DFT results

formula; system; method; remark; (+4/+2) charge transition level above the a-InGa3Zn2O8 VBM [eV]
an O vacancy with added 2 H near the interface of amorphous HfO2 on amorphous InGa3Zn2O8; 0.7 Å into the amorphous InGa3Zn2O8 from interface 1; TASK; "one site in one model; the glass itself may hold the carrier; the passivant doesn't stay bonded at the defect; includes a wider rearrangement of the stack; the same calculation in HSE06 missed its lab check"; 2.32